Calculated properties

| formula | space group | case | theory | strain energy per atom [meV/atom] | stress along the uniaxial loading direction (positive for tension) [GPa] |
|---|---|---|---|---|---|
| InGa2PSb2 | #44 | ε_[100] = +1.6%, uniaxial | DFT (PBE) | 1.653 | 1.138 |